Computed values

AlClF2 adsorbate on D0₂₃-type ZrAl3(110), Al termination was studied in rev-vdW-DF2, where its ΔZPE of adsorption equals 0.01 eV, its net Bader charge of the adsorbate equals -1.23 e, its ΔΦ (after minus before adsorption) at one adsorbate per 1.47 nm² equals 0.50 eV and its highest harmonic vibrational frequency of the adsorbate equals 513 1/cm.
HfBr4 on Hf/N-terminated HfN(100) was studied in rev-vdW-DF2, where its ΔZPE of adsorption equals 0.02 eV, its net Bader charge of the adsorbate equals -0.90 e, its ΔΦ (after minus before adsorption) at one adsorbate per 1.03 nm² equals 0.78 eV and its highest harmonic vibrational frequency of the adsorbate equals 192 1/cm.
cyclo[CH2CH2CH2CH2CH2] adsorbed on Mo/Si-terminated tetragonal MoSi2(110) was studied in rev-vdW-DF2, where its ΔZPE of adsorption equals -0.02 eV, its net Bader charge of the adsorbate equals -0.03 e, its ΔΦ (after minus before adsorption) at one adsorbate per 1.25 nm² equals -0.38 eV and its highest harmonic vibrational frequency of the adsorbate equals 3008 1/cm.
Within rev-vdW-DF2, AlFI2 on the Al-terminated (100) surface of NiAl is found to have a ΔZPE of adsorption of 0.01 eV, a net Bader charge of the adsorbate of -1.25 e, a ΔΦ (after minus before adsorption) at one adsorbate per 1.0 nm² of 0.55 eV and a highest harmonic vibrational frequency of the adsorbate of 788 1/cm.